We ran DFT-PBEsol on Cu1 Hf1 Ru1 Si2 (I$\bar{4}$m2) and found that its volume per atom is 14 A^3/atom. We ran BEEF-vdW on N1 Pt1 Ta3 (Pm$\bar{3}$m) (in the unit cell of V$_{3}$PtN) and found that its lowest Γ-point phonon frequency excluding acoustic modes (imaginary reported as negative) is 151.0 cm^-1. We ran MACE-MPA-0 (machine-learned potential) on Mn1 Nb5 (Cmmm) and found that its bulk modulus B$_{0}$ is 171 GPa. We ran DFT-HSE06 on Pb5 S4 Se1 (I4/mmm) and found that its theoretical band gap is 0.8 eV. When Co6 Mn1 Sn3 Zr2 (Immm) is calculated with DFT-PBEsol, the longitudinal acoustic velocity (polycrystalline average) is 5.585 km/s, the transverse acoustic velocity v$_{T}$ in polycrystalline form is 2.998 km/s and the Debye characteristic temperature from elastic data is 410.9 K. We ran WC on Co1 Cu10 Pt1 (C2/m) and found that its density of electronic states g(E) within roughly 0.4 eV on either side of the Fermi level is 0.576 states/eV per atom, its spin polarisation near the Fermi level is -42.33 % and its largest on-site spin moment is 1.402 Bohr magnetons. We ran DFT-PBEsol on Ba2 Ga1 Pt3 (Pmm2) and found that its E$_{f}$ is -0.7 eV/atom. We ran r2SCAN+rVV10 on I6 Na1 Rb2 Tl1 (R$\bar{3}$) and found that its effective mass of electrons is 0.55 m0. When Al2 In3 P4 Sb1 (R3m) (ε$_{biax}$ = +1.5% in the (0001) plane) is calculated with r2SCAN+rVV10, the strain energy per atom is 4.914 meV/atom and the average in-plane normal stress (+ tensile, − compressive) is 2.066 GPa. We ran r2SCAN+D3(BJ) on alpha-O (C2/m) and found that its largest on-site spin moment is 0.832 Bohr magnetons. We ran DFT-HSE06 on RbSbTe2 (R3m) and found that its theoretical band gap is 1.1 eV. When Bi1 Br1 I1 P1 Te2 (Pm) is calculated with DFT (LDA) (remark: doubtful: it includes the strain energy of another functional's geometry), the mixing enthalpy with respect to Pm BiPTe$_{2}$I$_{2}$ and Pm BiPTe$_{2}$Br$_{2}$ is 4.314 meV/atom. We ran SCAN+rVV10 on Al1 P1 (P4$_{2}$/mnm) and found that its volume per atom is 21 A^3/atom. When As2 B3 Sb1 (I$\bar{4}$m2) (ε$_{biax}$ = +1% in the (001) plane) is calculated with DFT-HSE06, the theoretical band gap is 1.4 eV. We ran evGW0@PBEsol on BeHgMg2Te4 (R3m) and found that its theoretical lowest direct bandgap is 1.722 eV. When Be1 P1 Sb3 Si2 Zn1 (P1) is calculated with DFT-r2SCAN, the harmonic mean of the directional hole effective masses is 0.198 m0, the arithmetic mean of the Voigt and Reuss shear moduli is 44.70 GPa, the Young's modulus E in the Hill approximation is 109.7 GPa, the highest phonon frequency at q = 0 for the cell used in the calculation is 520.5 cm^-1, the mixing enthalpy with respect to I$\bar{4}$ BeZnSi$_{2}$P$_{4}$ and I$\bar{4}$ BeZnSi$_{2}$Sb$_{4}$ is 34.42 meV/atom and the Hill-averaged Poisson ratio is 0.226.